Crystal & Symmetry & System & Functional & Remark & E_vac − E_VBM [eV] & experiment \\
\hline
PbBr₂ (lead bromide) & R-3m & 2D sheet, 2 layers & PBE & - & 7.10 & - \\
MgZnO₂ & Pmn2₁ & (100) facet, 9.9 Å film & PBE+D3(BJ) & - & 5.64 & - \\
WMoTeSe₃ & - & 2D sheet & PBEsol & doubtful & 4.91 & - \\
cubic cadmium fluoride & - & (111) facet, 15.6 Å film & r2SCAN & - & 8.59 & CdF2 (Fm-3m): ionisation energy = 11.7 eV (photoemission threshold, Ar-sputtered and annealed surface, UPS) \\
ZnI₂O₆ & P3 & 2D sheet, 1 layer & PBE+D3(BJ) & doubtful & 5.21 & - \\
AlN (aluminum nitride) & - & (10-10) facet, 5.4 Å film & LAK & - & 5.92 & AlN (P63mc): ionisation energy = 9.5 eV (air-exposed epitaxial film, unchanged after sputter and anneal, synchrotron ARUPS) \\
InBP₂ & R3m & (11-20) facet, 7.3 Å film & r2SCAN & - & 5.16 & - \\
PbO (lead(II) oxide) & Pmn2₁ & 2D sheet, 1 layer & HSE06@PBE & - & 5.43 & - \\
InGaSb₂ & Pmn2₁ & (100) facet, 4.4 Å film & LDA & - & 5.22 & - \\
Sc₅AlN₆ & C2/m & (100) facet, 6.7 Å film & LDA & - & 3.70 & - \\
alpha-tin monoxide & - & 2D sheet, 1 layer & PBE+D3 & - & 5.42 & SnO (P4/nmm): ionisation energy = 4.65 eV (film, p-type, measured in air, photoelectron spectroscopy in air) \\
Al₃PAs₂ & I-4m2 & (100) facet, 3.9 Å film & PBEsol & - & 5.88 & - \\
β-gallium telluride & - & 2D sheet, 1 layer & r2SCAN+D3(BJ) & - & 5.57 & GaTe (C2/m): ionisation energy = 4.95 eV \\
alpha-quartz SiO2 & P3221 & (0001) surface, 5.4 Å film & r2SCAN & - & 8.59 & SiO2 (amorphous): ionisation energy = 9.4 eV \\
chalcopyrite copper indium telluride & - & (110) facet, 8.7 Å film & LDA & - & 4.86 & - \\
ScInO3 & R-3 & (10-11) surface, 13.2 Å film & LDA & - & 6.41 & - \\
rutile hafnium oxide & P4₂/mnm & (001) facet, 9.6 Å film & HSE06@PBE & - & 7.25 & - \\
GaAlNP & R3m & (11-20) facet, 5.1 Å film & r2SCAN & - & 4.63 & - \\
chalcopyrite MgSiN2 & I-42d & (110) surface, 4.9 Å film & PBE & - & 5.00 & - \\
LaTaO₄ (lanthanum tantalate) & C2/m & (110) facet, 7.7 Å film & PBE & - & 6.05 & - \\
Bi₃SbSeTe₅ & - & 2D sheet & WC & doubtful & 5.47 & - \\
CsI (cesium iodide) & Fm-3m & (001) facet, 11.5 Å film & r2SCAN & - & 5.70 & CsI (Pm-3m): ionisation energy = 6.4 eV (photoemission threshold) \\
BAlN₂ & P3m1 & (11-20) facet, 8.6 Å film & PBE+D4 & - & 5.14 & - \\
In₃PAs₂ & P3m1 & (11-20) facet, 4.3 Å film & PBE & - & 5.12 & - \\
ecandrewsite (zinc metatitanate) & - & (0001) facet, 18.8 Å film & LDA & - & 6.83 & - \\
α-SnS & Pnma & (110) surface, 7.6 Å film & optB88-vdW & - & 5.21 & SnS (Pnma): ionisation energy = 4.71 eV (single crystal, 300 K, XPS) \\
Ga₃P₂As & Cmc2₁ & (110) facet, 11.4 Å film & PBE & - & 5.26 & - \\
Y2ScInN4 & P4mm & (110) surface, 9.5 Å film & SCAN & - & 3.60 & - \\
ZrTiS₄ & P2₁/m & (010) facet, 7.3 Å film & PBEsol & - & 5.99 & - \\
CaSO₄ (calcium sulfate) & F-43m & (110) facet, 9.1 Å film & HSE06@PBE & - & 7.98 & - \\
Ge₂Si₅C & I-4 & (100) facet, 13.2 Å film & HSE06@PBE & - & 5.13 & - \\
θ-alumina & - & (110) facet, 11.4 Å film & PBE+D3(BJ) & - & 6.49 & - \\